First-principles data

At the GFN1-xTB (tight binding) level, TiO2(B) in C2/m (-1.2% biaxial strain in the (010) plane) shows a strain energy per atom of 2.227 meV/atom and an average in-plane normal stress (+ tensile, − compressive) of -2.912 GPa.
At the DFT-PBEsol level, MgZnO2 in P3m1 (+1.5% biaxial strain in the (0001) plane) shows a strain energy per atom of 2.987 meV/atom and an average in-plane normal stress (+ tensile, − compressive) of 2.687 GPa.
According to SevenNet-0 (machine-learned potential), Ga₄AlAs₅ in Imm2, orthorhombic (+0.75% uniaxial strain parallel to [010]) has a strain energy per atom of 0.326 meV/atom and a longitudinal stress in uniaxial tension (+) or compression (−) of 0.574 GPa.
According to DFT-PBEsol, Sr₂ZrTiO₆ in I4/m, tetragonal (under biaxial strain of +1.5% in the (110) plane) has a strain energy per atom of 6.209 meV/atom and an average in-plane normal stress (+ tensile, − compressive) of 5.326 GPa.
At the optB88-vdW level, In₂AlAs₂Sb in Imm2, orthorhombic (+2.4% uniaxial strain parallel to [001]) shows a strain energy per atom of 2.496 meV/atom and a longitudinal stress in uniaxial tension (+) or compression (−) of 1.165 GPa.
At the DFT-PBEsol level, TiWO₅ in Pmn2₁, orthorhombic (under biaxial strain of +1% in the (010) plane) shows a strain energy per atom of 2.921 meV/atom and an average in-plane normal stress (+ tensile, − compressive) of 3.867 GPa.
At the PET-MAD-S 1.6 (machine-learned potential) level, NiSi₂ in Fm3̄m, cubic (under biaxial strain of -1% in the (001) plane) shows a strain energy per atom of 2.326 meV/atom and an average in-plane normal stress (+ tensile, − compressive) of -2.869 GPa.
According to bond-order (force field), Cd₃SeTe₂ in P3m1, trigonal (ε = -3.6% along [0001], all other strain components zero) has a strain energy per atom of 7.860 meV/atom and a longitudinal stress in uniaxial tension (+) or compression (−) of -2.166 GPa.
According to DFT (LDA), InGaNAs in R3m, rhombohedral (under biaxial strain of -1% in the (112̄0) plane) (remark: doubtful) has a strain energy per atom of 1.015 meV/atom.
According to SevenNet-0 (machine-learned potential), B4 MgO (sheared by +1.8% between the [11̄00] and [0001] axes) has a strain energy per atom of 0.611 meV/atom and a shear stress component of 0.887 GPa.
According to DFT-PBEsol, Ag3Cu3Sn2 in Pmm2 (-1% biaxial strain in the (001) plane) has a strain energy per atom of 1.226 meV/atom and an average in-plane normal stress (+ tensile, − compressive) of -1.127 GPa.
According to CHGNet 0.3.0+D3(BJ) (machine-learned potential), β-Sn3N4 in P63/m (-4.5% uniaxial strain along [0001]) has a strain energy per atom of 9.734 meV/atom and a longitudinal stress in uniaxial tension (+) or compression (−) of -4.115 GPa.
At the DFT-PBE level, Na2TaBiO6 in P4/mmm (+1% uniaxial strain along [100]) shows a strain energy per atom of 1.199 meV/atom and a longitudinal stress in uniaxial tension (+) or compression (−) of 3.028 GPa.
At the SevenNet-l3i5 (machine-learned potential) level, CoNiTe₂ in P3̄m1, trigonal (ε = +2% along [0001], all other strain components zero) shows a strain energy per atom of 3.917 meV/atom and a longitudinal stress in uniaxial tension (+) or compression (−) of 3.379 GPa.
According to PBE+D3(BJ), 2H-SnS₂ (under biaxial strain of +1% in the (0001) plane) has a strain energy per atom of 2.030 meV/atom and an average in-plane normal stress (+ tensile, − compressive) of 1.440 GPa.
At the MACE-MPA-0 (machine-learned potential) level, CsCl-type LiAu (+3% (111) biaxial strain, out-of-plane dimension fixed) shows a strain energy per atom of 10.58 meV/atom and an average in-plane normal stress (+ tensile, − compressive) of 3.363 GPa.
According to Tersoff (force field), GeSi₂ in Cm, monoclinic (+2% uniaxial strain parallel to [010]) has a strain energy per atom of 3.667 meV/atom and a longitudinal stress in uniaxial tension (+) or compression (−) of 2.848 GPa.
According to DFT-PBEsol, cubic double perovskite Ba₂BiTaO₆ (under biaxial strain of -0.5% in the (110) plane) has a strain energy per atom of 0.636 meV/atom and an average in-plane normal stress (+ tensile, − compressive) of -1.123 GPa.
According to DFT (r2SCAN), a sheet of SnMgO2 (-2% biaxial strain in its plane) has a strain energy per atom of 4.007 meV/atom and an average in-plane stress (tensile positive) of -2.043 N/m.
At the MACE-MPA-0 (machine-learned potential) level, W₂GeSi₃ in Amm2, orthorhombic (-2% uniaxial strain parallel to [100]) shows a strain energy per atom of 9.287 meV/atom and a longitudinal stress in uniaxial tension (+) or compression (−) of -10.79 GPa.
At the DFT-PBEsol level, Mg₂ZnO₃ in I4/mmm, tetragonal (ε = +1.6% along [100], all other strain components zero) shows a strain energy per atom of 2.143 meV/atom and a longitudinal stress in uniaxial tension (+) or compression (−) of 4.848 GPa.
At the SevenNet-l3i5+D3(BJ) (machine-learned potential) level, gray As in R3̄m, rhombohedral (+1.2% uniaxial strain parallel to [11̄00]) shows a strain energy per atom of 0.692 meV/atom and a longitudinal stress in uniaxial tension (+) or compression (−) of 0.877 GPa.
According to PET-OMAD-S (machine-learned potential), InGaN₂ in P3m1, trigonal (-0.5% uniaxial strain parallel to [0001]) has a strain energy per atom of 0.270 meV/atom and a longitudinal stress in uniaxial tension (+) or compression (−) of -1.266 GPa.
According to PET-MAD-S 1.6 (machine-learned potential), rock-salt ScN (+2.4% uniaxial strain parallel to [110]) has a strain energy per atom of 7.466 meV/atom and a longitudinal stress in uniaxial tension (+) or compression (−) of 8.815 GPa.